- CF3C(O)CC(CF3)O_ads on iridium (100): RPBE//rev-vdW-DF2 (remark: the same calculation in rev-vdW-DF2 missed its lab check) formation energy (against H2O(g), CH4(g), HF(g) and H2(g)) 11.72 eV
- CCO adsorbed on Rh(211) with a precoverage of 3.7 CHC nm⁻², in-plane cell area 1.07 nm²: RPBE//rev-vdW-DF2 (remark: the same calculation in rev-vdW-DF2 missed its lab check on clean surfaces) formation energy (against CH4(g), H2O(g) and H2(g)) 3.67 eV, change in adsorption energy from the clean surface (positive if weaker) 0.37 eV
- atomic N adsorbed on Ru/Si-terminated CsCl-type RuSi(110) precovered with 14.4 Si per nm², in-plane cell area 0.97 nm²: rev-vdW-DF2 (remark: this method missed its lab check on clean surfaces; the surface itself rearranges) formation energy (against NH3(g) and H2(g)) -0.32 eV, change in adsorption energy from the clean surface (positive if weaker) -1.05 eV
- Al(CH3)Cp adsorbed on Al-terminated Ni2Al3(10-11): r2SCAN+rVV10//rev-vdW-DF2 (remark: the same calculation in rev-vdW-DF2 missed its lab check) formation energy (against Al(s), CH4(g) and H2(g)) 5.95 eV
- Ga_Al centre near the interface of Al2O3-capped Al0.25Ga0.75N(0001), 4.8 Å into the amorphous Al2O3 from interface 2, the N face, (000-1), of Al0.25Ga0.75N against Al2O3, at a site bonded to 5 O, Fermi level at the VBM of Al0.25Ga0.75N, against α-Ga and fcc Al: HSE (remark: one site in one model; a hybrid's energy for a metal is a doubtful reference; not checked against measurements) formation energy (charge 0) 3.16 eV
- O interstitial in amorphous In-Ga-Zn-O (In:Ga:Zn = 2:1:2), site that relaxes to a peroxide ion in charge state 0, with one O bonded to Ga at 2.12 Å and In at 2.23 Å and the second O to Ga at 1.94 Å and Zn at 1.97 Å, E_F = E_CBM, μ referenced to ½O2: HSE06 (relaxed in HSE06) (remark: a learned potential made the glass; not checked against measurements, and a related check on crystals missed; one site in one model; the glass itself moved as HSE06 relaxed it) formation energy (charge -2) -0.92 eV
- BOC(CH3)(CHC(CH3)(O)) on Pt(111): r2SCAN+rVV10//rev-vdW-DF2 (remark: the same calculation in rev-vdW-DF2 missed its lab check) formation energy (against BH3(g), H2O(g), CH4(g) and H2(g)) 2.01 eV
- NH2 adsorbed on Ru(10-15) precovered with 0.6 cymene per nm², 1.69 nm² cell, cymene: p-cymene: rev-vdW-DF2 (remark: this method missed its lab check on clean surfaces; the search may have missed a lower arrangement of the layer) formation energy (against NH3(g) and H2(g)) -1.25 eV
- Ru(CO)3 on the Al/Ru-terminated (110) surface of RuAl: RPBE//rev-vdW-DF2 (remark: the same calculation in rev-vdW-DF2 missed its lab check) formation energy (against Ru(s), CH4(g), H2O(g) and H2(g)) 4.80 eV
- adsorbed Ni(cyclo[CCHCHCHCH]) on an NiAl(100) surface with an Al top layer: r2SCAN+rVV10//rev-vdW-DF2 (remark: the same calculation in rev-vdW-DF2 missed its lab check) formation energy (against Ni(s), CH4(g) and H2(g)) 4.84 eV
- Al(CH3)3I on Al-terminated ZrAl3(110) with the ZrAl₃-type (D0₂₃) structure: RPBE//rev-vdW-DF2 (remark: the same calculation in rev-vdW-DF2 missed its lab check; an adsorbate has partly split) formation energy (against Al(s), CH4(g), HI(g) and H2(g)) 0.54 eV
- Co(cyclo[C(CHCH3)CHCHCHCH]) adsorbed on Co/Si-terminated CoSi2(110): rev-vdW-DF2 (remark: this method missed its lab check; the surface itself rearranges) formation energy (against Co(s), CH4(g) and H2(g)) 5.35 eV
- H_i in the interfacial region of HfO2 on Ge(001), 0.2 Å into the amorphous HfO2 from interface 1, the upper (001) face of Ge against HfO2, bonded to 1 O at charge +1, bonded to 1 O at charge -1, Fermi level at the VBM of Ge, against H2 molecules: HSE (remark: one site in one model; includes a wider rearrangement of the stack; its depth differs with its charge; not checked against measurements) formation energy (charge +1) -1.12 eV
- Sc(Me-amd)Cp adsorbed on Sc/Si-terminated ScSi(010) (axes c < a < b), Me-amd: N,N'-dimethylacetamidinate: rev-vdW-DF2 (remark: this method missed its lab check) formation energy (against Sc(s), CH4(g), NH3(g) and H2(g)) 5.13 eV
- Mg_Hf near the a-HfO2/a-SiO2 interface, a-SiO2, 0.2 Å from interface 2, 7-fold O-coordinated site, E_F = VBM of a-HfO2, μ referenced to hcp Mg and hcp Hf: HISS (remark: one site in one model; includes a wider rearrangement of the stack; not converged with the cell's size; a hybrid's energy for a metal is a doubtful reference; not checked against measurements) formation energy (charge 0) 6.22 eV
- interstitially incorporated H close to where the Al2O3 film meets the 4H-SiC(0001) substrate, 0.4 Å into the amorphous Al2O3 from interface 2, the C face, (000-1), of 4H-SiC against Al2O3, bonded to 1 C at charge +1, bonded to 1 C at charge -1, Fermi level at the VBM of 4H-SiC, against H2 molecules: r²SCAN (remark: one site in one model; the H stays a proton, with its electrons on the stack's own atoms; not checked against measurements) formation energy (charge 0) 0.85 eV
- interstitial H near the a-ZrO2/a-Al2O3 interface, z = 0.3 Å into a-Al2O3 (z = 0 at interface 2), nearest bonded atoms 1 O at q = +1 and 2 Zr at q = -1, ε_F = ε_VBM of a-ZrO2, μ set by molecular H2: r²SCAN (remark: one site in one model; not checked against measurements) formation energy (charge -1) 3.42 eV
- near-interface hydrogen interstitial in a-SiO2/ML-MoS2, 0.4 Å into the monolayer MoS2 from interface 2, bonded to 1 O at charge +1, bonded to 1 S at charge -1, Fermi level at the VBM of monolayer MoS2, against H2 molecules: HISS (remark: one site in one model; includes a wider rearrangement of the stack; not checked against measurements) formation energy (charge +1) -0.58 eV
- O-vacancy defect in a-Ga-Sn-Zn-O of metal composition Ga:Sn:Zn = 1:2:4 (atomic), mean over sites, Fermi level at the conduction band minimum, against ½O2: r²SCAN (remark: a learned potential made the glass; not checked against measurements) formation energy (charge +2) 3.11 eV
- SiH3SiH2* on Co/Si-terminated CoSi(100) precovered with 4.3 PF3/nm², in-plane cell area 1.17 nm²: RPBE//rev-vdW-DF2 (remark: the same calculation in rev-vdW-DF2 missed its lab check on clean surfaces) formation energy (against SiH4(g) and H2(g)) 0.49 eV, change in adsorption energy from the clean surface (positive if weaker) 1.99 eV
- interstitial H near the interface of SiO2 on relaxed Si0.5Ge0.5(001), 1.0 Å into the amorphous SiO2 from interface 2, bonded to 1 Ge + 1 Si at charge +1, bonded to 1 Si at charge -1, Fermi level at the VBM of Si0.5Ge0.5, against H2 molecules: HSE (remark: one site in one model; not checked against measurements) formation energy (charge +1) 0.87 eV, formation energy (charge 0) 1.45 eV, formation energy (charge -1) 2.02 eV
- a Ga vacancy near the interface of Al2O3 on Ga-terminated GaAs(001), 9.0 Å into the GaAs from interface 2, the lower cation-terminated (001) face of GaAs against Al2O3, at a site bonded to 4 As, Fermi level at the VBM of GaAs, against α-Ga: HSE (remark: one site in one model; the defect moves or rebonds away from this site; not converged with the cell's size; a hybrid's energy for a metal is a doubtful reference; not checked against measurements) formation energy (charge +1) 3.22 eV, formation energy (charge 0) 4.12 eV
- atomic H adsorbed on Al-terminated Al3Ti(110) precovered with 3.6 N(CH3)2 per nm², 1.4 nm² cell: RPBE//rev-vdW-DF2 (remark: the same calculation in rev-vdW-DF2 missed its lab check on clean surfaces) formation energy (against H2(g)) -0.21 eV, change in adsorption energy from the clean surface (positive if weaker) -0.22 eV
- CH3CHOH adsorbed on Mo(110) precovered with 1.1 PhMe per nm², in-plane cell area 1.75 nm²: optB88-vdW//rev-vdW-DF2 (remark: the same calculation in rev-vdW-DF2 missed its lab check on clean surfaces) formation energy (against CH4(g), H2O(g) and H2(g)) 1.03 eV
- one N atom replacing one O atom in amorphous Ga-Zn oxide (Ga:Zn atomic ratio 1:2), O site, original bond lengths 1.85 Å (Ga) and 2.01, 2.01, 2.10 Å (Zn), Fermi energy at the CBM, relative to ½N2 and ½O2: DD-PBE0 (remark: a learned potential made the glass; not checked against measurements, and a related check on crystals missed; one site in one model; may include the glass's own relaxation) formation energy (charge +1) 6.92 eV, formation energy (charge -1) 2.66 eV
- interstitially incorporated C close to where the SiO2 film meets the 4H-SiC(11-20) substrate, 4.6 Å into the amorphous SiO2 from interface 2, bonded to 1 O + 1 Si at charge +2, bonded to 1 O + 2 Si at charge -2, Fermi level at the VBM of 4H-SiC, against graphite: HISS (remark: one site in one model; not converged with the cell's size; not checked against measurements) formation energy (charge -1) 7.59 eV, formation energy (charge -2) 11.79 eV
- Cu(vtms) adsorbed on Al/Cu-terminated θ-CuAl2(101), vtms: vinyltrimethylsilane, SiC5H12: RPBE//rev-vdW-DF2 (remark: the same calculation in rev-vdW-DF2 missed its lab check) formation energy (against Cu(s), CH4(g), SiH4(g) and H2(g)) 3.72 eV
- CH2CHCH2 adsorbed on Si-terminated IrSi(011) (axes b < a < c) precovered with 5.1 Cl per nm², 1.57 nm² cell: rev-vdW-DF2 (remark: this method missed its lab check on clean surfaces) formation energy (against CH4(g) and H2(g)) 2.68 eV, change in adsorption energy from the clean surface (positive if weaker) 0.82 eV
- Ga on As's site near the interface of HfO2 on GaAs(110), 1.1 Å into the GaAs from interface 1, the upper (110) face of GaAs against HfO2, at a site bonded to 3 Ga + 1 Hf, Fermi level at the VBM of GaAs, against α-Ga and grey As: r²SCAN (remark: one site in one model; not checked against measurements) formation energy (charge +2) 2.55 eV, formation energy (charge +1) 1.96 eV, formation energy (charge 0) 1.60 eV
- near-interfacial arsenic vacancy in the Al2O3/In0.5Ga0.5As(110) system, 3.1 Å into the In0.5Ga0.5As from interface 1, the upper (110) face of In0.5Ga0.5As against Al2O3, at a site bonded to 2 Ga + 2 In, Fermi level at the VBM of In0.5Ga0.5As, against grey As: HSE (remark: one site in one model; includes a wider rearrangement of the stack; not converged with the cell's size; not checked against measurements) formation energy (charge -1) 2.31 eV, formation energy (charge -2) 3.42 eV, formation energy (charge -3) 4.42 eV
- interstitial H near the interface of nitrided SiO2 on Si0.75Ge0.25(110) strained to Si, 5.1 Å into the amorphous SiO2 from interface 2, bonded to 1 O at charge +1, bonded to 1 Si at charge -1, Fermi level at the VBM of Si0.75Ge0.25, against H2 molecules: HISS (remark: one site in one model; not checked against measurements) formation energy (charge 0) 2.29 eV
- a Ga vacancy near the interface of SiO2 on the polar faces of Al0.25Ga0.75N, 1.2 Å into the Al0.25Ga0.75N from interface 2, the N face, (000-1), of Al0.25Ga0.75N against SiO2, at a site bonded to 4 N, Fermi level at the VBM of Al0.25Ga0.75N, against α-Ga: HISS (remark: one site in one model; the defect moves or rebonds away from this site; includes a wider rearrangement of the stack; not converged with the cell's size; a hybrid's energy for a metal is a doubtful reference; not checked against measurements) formation energy (charge +4) -0.10 eV, formation energy (charge +3) 0.47 eV